Computed values

Formula  Space group  System  Theory  Remark  Result  experiment
SrSn2Sb2  No. 164  -  WC  -  D(E) averaged from about 0.2 eV below to about 0.2 eV above EF 0.539 states/eV per atom  -
ordered InP0.75As0.25  No. 8  (001) plane strained biaxially by +1%  PBEsol  -  ΔE vs. the undeformed cell 1.668 meV/atom; average in-plane stress (tensile positive) 1.025 GPa  -
WMo3S8  P-6m2  +1% biaxial strain in the (0001) plane  PET-OMAD-S+D3(BJ) (machine-learned potential)  -  atomic volume 16.6 Å^3/atom  -
ZrGeO4  P-4m2  on the lattice of ZrTiO4  PBE  -  avg. NN distance rNN 1.981 Å; average Ge-site bond length (4 nearest neighbors) 1.957 Å  -
C  -  two-dimensional crystal, uniaxial strain εyy = +4.8%, y in-plane and ⊥ shortest lattice vector  PBE  -  ΔE vs. the undeformed cell 57.37 meV/atom; 2D uniaxial stress σ (positive in tension) 14.71 N/m  -
W2MoS9  No. 65  -  PET-MAD-S 1.6 (machine-learned potential)  without LO-TO splitting  highest Γ-point phonon frequency 449 1/cm  -
TiSi2C3  No. 156  under 5 GPa  PET-MAD-S 1.6 (machine-learned potential)  -  atomic volume 10.6 Å^3/atom  -
WCo2Al  No. 225  nonmagnetic calculation  LDA  -  calculated bandgap energy 0.00 eV  -
ordered Hf0.5Zr0.5O2  No. 11  (001) plane strained biaxially by -1.6%  PBEsol  -  ΔE vs. the undeformed cell 5.962 meV/atom; average in-plane stress (tensile positive) -5.336 GPa  -
BaCaSn2O6  P4/mmm  -  SCAN  doubtful: it includes the strain energy of another functional's geometry  formation energy from the elements -2.40 eV per atom  -
LiPd7  No. 225  -  PBEsol  -  atomic volume 14.2 Å^3/atom  -
Li2TiO3  No. 71  sheared by +3.38% between the [001] and [100] axes  BLYP  -  ΔE vs. the undeformed cell 0.144 meV/atom; tangential stress 0.157 GPa  -
rock-salt LiI  -  under 4 GPa  PBE  -  lattice parameter a 5.737 Å; mass per unit volume 4.708 g/cc; avg. NN distance rNN 2.869 Å; minimum first-shell coordination distance d_min of I 2.869 Å; longest I–X distance (X = first-shell neighbor) 2.869 Å; volume change -13.48 %  LiI (Fm-3m) at ambient pressure: density = 4.06 g/cm³ (activated scintillator); LiI (rock salt, Fm-3m) at ambient pressure: a = 6 Å (X-ray diffraction)
AgCrSe2  R3m  spins alternating (0001) planes  PBEsol  -  mass per unit volume 6.524 g/cc; avg. NN distance rNN 2.505 Å  -
zincospiroffite (Zn2Te3O8)  -  (001) plane strained biaxially by +1%  LAK  doubtful  orientationally averaged effective hole mass (harmonic average) 4.238 m0  -
W3ReS2Se6  No. 6  -  PBE+D3(BJ)  -  atomic volume 19.0 Å^3/atom  -